| compound | space group | system | functional | remark | CBM depth below vacuum [eV] | experiment |
|---|---|---|---|---|---|---|
| ordered PbSe0.625S0.375 | - | ultrathin sheet | revTPSS | - | 3.0 | - |
| ordered PbS0.5Se0.5 | P4mm | (110)-oriented surface, thickness t = 12.3 Å | HSE06 hybrid DFT | - | 3.1 | - |
| Cd2MgSeTe2 | P3m1 | (11-20)-oriented surface, thickness t = 6.7 Å | HSE06@PBE | - | 3.4 | - |
| γ-alane | - | (010)-oriented surface, thickness t = 3.7 Å | DFT (PBEsol) | - | 3.0 | - |
| ordered AlP0.5Sb0.5 | R3m | (11-20)-oriented surface, thickness t = 10.3 Å | HSE06 hybrid DFT | - | 4.4 | - |
| cadmium chloride | R-3m | ultrathin sheet, layer number N = 1 | r²SCAN+D4 | - | 3.7 | - |
| chalcopyrite copper gallium diselenide | I-42d | (110)-oriented surface, thickness t = 3.9 Å | DFT (PBE) | - | 3.5 | CuGaSe2 (I-42d): electron affinity 4 eV |
| Ga3In2As4Sb | R3m | (11-20)-oriented surface, thickness t = 6.3 Å | r2SCAN meta-GGA | - | 4.5 | - |
| silica | P21 | (100)-oriented surface, thickness t = 4.4 Å | DFT (PBE) | - | 3.0 | SiO2 (phase not stated): electron affinity 0.9 eV |
| tin diselenide | I-42d | (110)-oriented surface, thickness t = 8.2 Å | PW91 | - | 4.7 | SnSe2 (P-3m1): electron affinity 5.18 eV (n-type) |
| AlNO4 | I-4 | (100)-oriented surface, thickness t = 4.6 Å | PBE+D3 | - | 4.6 | - |
| LiSbSe2 | P21/m | (010)-oriented surface, thickness t = 14.4 Å | HSE06@PBE | - | 4.5 | - |
| lithium thiogallate | P-3m1 | (10-10)-oriented surface, thickness t = 12.2 Å | DFT (PBEsol) | - | 4.9 | - |
| wurtzite cadmium sulphide | P63mc | (10-10)-oriented surface, thickness t = 3.6 Å | r²SCAN+D4 | - | 3.6 | CdS (P63mc): electron affinity 4.5 eV (approximate value) |
| In3Ga3Se4Te2 | Cm | sheet, 2 layers | PBE+D3(BJ) | doubtful | 4.3 | - |
| Janus SnSSe | P3m1 | ultrathin sheet, 4 ML | PBE+D3(BJ) | doubtful | 5.9 | - |